compound	theory	ε(0)	experiment
monoclinic samarium orthophosphate	DFT-r2SCAN	11	static permittivity 11.1 (ceramic, microwave frequency)